{"formula": "trigonal Mg2ZnO3", "sg": "P-3m1, no. 164", "case": "neutral vacant Zn site, 24-atom cell, chemical potentials of the pure elements", "xc": "r2SCAN meta-GGA", "ΔEf [eV]": 6.0}
{"formula": "monoclinic Mg4Zn3O7", "sg": "C2/m, no. 12", "case": "neutral vacant Zn site (site 2 of 2), 56-atom cell, chemical potentials of the pure elements", "xc": "BLYP+D3", "remark": "doubtful: it includes the strain energy of another functional's geometry", "ΔEf [eV]": 4.8}
{"formula": "γ-GaSe", "case": "neutral vacant Ga site (site 2 of 2), Se-rich environment, 28 atoms per supercell", "xc": "r²SCAN+D3(BJ)", "remark": "doubtful: it includes the strain energy of another functional's geometry", "ΔEf [eV]": 1.8}
{"formula": "trigonal SnPt2S3Se3", "sg": "P3m1, no. 156", "case": "neutral vacant Pt site (next to 6 S), 36-atom cell, chemical potentials of the pure elements", "xc": "MACE-MPA-0+D3(BJ) (machine-learned potential)", "ΔEf [eV]": 3.5}
{"formula": "monoclinic YSc5N6", "sg": "C2/m, no. 12", "case": "neutral N self-interstitial, 24-atom cell, chemical potentials of the pure elements", "xc": "GGA-PBEsol", "remark": "doubtful: it includes the strain energy of another functional's geometry", "ΔEf [eV]": 2.1}
{"formula": "cubic Laves phase HfV2", "case": "neutral antisite vanadium on the Hf sublattice, V-rich environment, 24 atoms per supercell", "xc": "rSCAN", "remark": "doubtful: it includes the strain energy of another functional's geometry", "ΔEf [eV]": 0.5}
{"formula": "monoclinic HfZr2TiO8", "sg": "Pm, no. 6", "case": "neutral interstitial H, 24-atom cell, chemical potentials of the pure elements", "xc": "SevenNet-l3i5 (machine-learned potential)", "ΔEf [eV]": 1.0}
{"formula": "tetragonal TlInTe5", "sg": "I-4, no. 82", "case": "neutral interstitial H, 28-atom cell, chemical potentials of the pure elements", "xc": "MACE-MPA-0 (machine-learned potential)", "ΔEf [eV]": 0.4}
{"formula": "trigonal ScIn3Al2N6", "sg": "P3m1, no. 156", "case": "neutral vacant In site (site 2 of 3), 36-atom cell, chemical potentials of the pure elements", "xc": "MACE-MPA-0+D3(BJ) (machine-learned potential)", "ΔEf [eV]": 5.7}
{"formula": "GaAl2N3", "sg": "P3m1", "case": "neutral Li interstitial, 24-atom cell, from the pure elements", "xc": "GGA-PBEsol", "ΔEf [eV]": 2.3}
{"formula": "fcc Ir", "sg": "Fm-3m, no. 225", "case": "neutral vacancy, 36-atom cell, chemical potentials of the pure elements", "experimental value": "Ir (Fm-3m): vacancy formation energy = 1.97 eV", "xc": "r2SCAN meta-GGA", "ΔEf [eV]": 1.6}
{"formula": "rhombohedral GaAl3O6", "sg": "R3, no. 146", "case": "neutral vacant Al site (site 1 of 3), 40-atom cell, chemical potentials of the pure elements", "xc": "GGA-PBEsol", "ΔEf [eV]": 12.3}